MnZn₄Se₄S in Imm2, #44, temperature: 300 K by r²SCAN => κ_L along a 14 W/m-K, κ_L along b 11 W/m-K, c-axis lattice thermal conductivity 13 W/m-K
cobalt digermanide in Cmce, #64, temperature: 600 K by r²SCAN (remark: metallic, and in good metals electrons carry most of the heat; by r2SCAN, their part is 40 W/(m K) at 300 K; the lattice part leaves out scattering by electrons, so may be too high) => κ_lat 3.1 W/m-K, κ_L (isotopically pure) 3.2 W/m-K, phonon thermal conductivity for a grain size of 100 nm 2.6 W/m-K, thermal diffusivity α (lattice only) 1.1 mm²/s, isochoric heat capacity per unit volume 2.88 MJ/(m³ K), anharmonic phonon line width in % of frequency (heat-capacity-weighted average) 3.4
Ca₅As₄ in Cmce, #64, temperature: 600 K by r2SCAN+rVV10 => κ_L along a 1.1 W/m-K, κ_L along b 0.99 W/m-K, c-axis lattice thermal conductivity 1.2 W/m-K
CrLa₂O₂Se₂ in P1̄, #2, temperature: 600 K by r²SCAN => κ_lat 1.6 W/m-K, κ_L (isotopically pure) 1.6 W/m-K, phonon thermal conductivity for a grain size of 100 nm 1.4 W/m-K, thermal diffusivity α (lattice only) 0.82 mm²/s, isochoric heat capacity per unit volume 2.00 MJ/(m³ K), anharmonic phonon line width in % of frequency (heat-capacity-weighted average) 5.2
Mg2Ga2Se2S3 in P-3m1, at 600 K by r2SCAN+rVV10 => κ_L along a 5.1 W/m-K, κ_L along b 5.1 W/m-K
BaZnBe2(BO3)2F2 in P-3, at 600 K by r²SCAN => κ_lat 2.8 W/m-K, κ_L (isotopically pure) 2.9 W/m-K, phonon thermal conductivity for a grain size of 100 nm 2.5 W/m-K, thermal diffusivity α (lattice only) 0.81 mm²/s, isochoric heat capacity per unit volume 3.51 MJ/(m³ K), anharmonic phonon line width in % of frequency (heat-capacity-weighted average) 4.2
RuZnSbO₆ in P4₂nm, #102, temperature: 600 K by r²SCAN => κ_lat 6.3 W/m-K, κ_L (isotopically pure) 6.3 W/m-K, phonon thermal conductivity for a grain size of 100 nm 4.7 W/m-K, thermal diffusivity α (lattice only) 1.8 mm²/s, isochoric heat capacity per unit volume 3.45 MJ/(m³ K), anharmonic phonon line width in % of frequency (heat-capacity-weighted average) 3.4
ZrHfON₂ in I4mm, #107, temperature: 600 K by r²SCAN => κ_lat 9.7 W/m-K, κ_L (isotopically pure) 9.7 W/m-K, phonon thermal conductivity for a grain size of 100 nm 6.1 W/m-K, thermal diffusivity α (lattice only) 4.4 mm²/s, isochoric heat capacity per unit volume 2.17 MJ/(m³ K), anharmonic phonon line width in % of frequency (heat-capacity-weighted average) 3.8